Q: What does PBEsol give for the (11-20) surface of TaSnSe2 [#194] (8.5 Å thick film)?
A: The surface energy σ is 1.0 J/m².

Task: estimate the HSE06 result for In2AlP3 [#4].
Answer: computed maximum gap around the Fermi energy 2.147 eV and computed gap between the highest occupied and lowest unoccupied levels 2.147 eV

Task: estimate the PBEsol result for Zr2Ti3Ni2 [#12].
Answer: average volume per atom 17 Å³/atom

Q: What does HSE06 give for neutral Vac_F in HgMnF6 [#148] (32-atom simulation cell, with respect to the elemental phases) (remark: doubtful: it includes the strain energy of another functional's geometry)?
A: The formation energy E_f is 2.0 eV.

Q: What does SOGGA give for Ge_In in rock-salt indium monoarsenide (1 of 16 replaced)?
A: The density of states within about 0.4 eV of the Fermi energy is 0.531 states/eV per atom.

Q: What does r2SCAN+SOC give for ZrPS [#129]?
A: The density of states within about 0.2 eV of the Fermi energy is 0.300 states/eV per atom.

Task: estimate the MACE-MPA-0 (machine-learned potential) result for HfSnGe2O8 [Imm2].
Answer: Voigt–Reuss–Hill shear modulus 94.92 GPa, Young's modulus (Voigt–Reuss–Hill average) 243.1 GPa, VRH Poisson's ratio 0.281, polycrystalline longitudinal elastic wave velocity vl 6.646 km s⁻¹, shear sound speed (polycrystalline) 3.671 km s⁻¹ and Debye temperature from elastic constants 544.2 K

Q: What does r2SCAN+rVV10 give for neutral Vac_Ga (9-fold site) in Mg4LaGa3 [#123] (32-atom simulation cell, with respect to the elemental phases) (remark: doubtful: it includes the strain energy of another functional's geometry)?
A: The formation energy E_f is 2.0 eV.

Task: estimate the PET-MAD-S 1.6 (machine-learned potential) result for CuAu3In8 [#89].
Answer: average volume per atom 22 Å³/atom

Q: What does HSE06 give for a (100) film of TiPdNiAu (about 8 Å thick)?
A: The vacuum work function is 4.4 eV.

Task: estimate the HSE06 result for an ultrathin sheet of BeTlSbCl6 [#143] (2-layer).
Answer: computed VBM–CBM gap 3.6 eV

Task: estimate the HSE06 result for Ti_V (next to 4 Mo, 4 Pd and 6 V) in V3Mo2Pd [#123] (1 of 12 replaced) (remark: doubtful: it includes the strain energy of another functional's geometry).
Answer: ΔE_sub -0.8 eV

Task: estimate the PBEsol result for Cr2HfVN4 [#160] (remark: doubtful).
Answer: shear sound speed (polycrystalline) 3.940 km s⁻¹ and Debye temperature from elastic constants 623.4 K

Q: What does SG4 give for neutral Au_Pt in Ba6Pt2Au [#162] (cell size N_atoms = 27)?
A: The density of states within about 0.4 eV of the Fermi energy is 0.709 states/eV per atom.

Q: What does GFN1-xTB (tight binding) give for Ge2SiC [#160]?
A: The density of states within about 0.4 eV of the Fermi energy is 0.139 states/eV per atom.

Q: What does r²SCAN give for the (101) surface of Ti3Cu2 [#139] (12.0 Å thick film)?
A: The density of states within about 0.2 eV of the Fermi energy is 1.066 states/eV per atom.

Task: estimate the r²SCAN result for Ag_Ru in MoRu4Al3 [#139] (1 of 16 replaced).
Answer: cell parameter a 4.275 Å, unit-cell parameter c 12.06 Å, average distance from the impurity site to the 8 nearest atoms 2.695 Å and ΔV/V (per-atom volumes) 0.955 %

Q: What does HISS give for a film, in (111) orientation, of ordered W0.5Mo0.5 (~7 Å thick)?
A: The vacuum work function is 4.3 eV.

Task: estimate the PBEsol result for neutral Pd_Sn in Pd4NiCuSn2 [#47] (cell size N_atoms = 32) (remark: doubtful: the average over energy may be far from the value at the Fermi level itself, and can even change the other way).
Answer: density of states within about 0.4 eV of the Fermi energy 0.499 states/eV per atom

Task: estimate the HSE06 result for the (010) surface of Sr2ZrSnO6 [#14] (5.8 Å thick film).
Answer: mean nearest-neighbour (NN) spacing 2.074 Å, film thickness (nucleus to nucleus) 4.858 Å and shortest interatomic distance 1.913 Å

Q: What does r2SCAN+SOC give for Ti2Mo6CN3 [#5]?
A: The density of states within about 0.4 eV of the Fermi energy is 0.446 states/eV per atom.

Task: estimate the LDA result for In substituting for Bi in Pd2BiO4 [P-1] (1 in 4).
Answer: density of states within about 0.4 eV of the Fermi energy 0.226 states/eV per atom

Task: estimate the optB88-vdW result for the (10-10) surface of barium iridium trioxide [#186] (9.9 Å thick film).
Answer: computed VBM–CBM gap 0.0 eV
As measured, bulk BaIrO3 (9R, C2/m) has an optical gap of 0.15 eV (single crystal, approximate, gap opening below the 180 K magnetic transition).

Task: estimate the HSE06+D3(BJ) result for HfZrTi2Te8 [#12] (remark: doubtful: it includes the strain energy of another functional's geometry).
Answer: mixing enthalpy with respect to P2/m ZrTiTe4 and P2/m HfTiTe4 0.101 meV atom⁻¹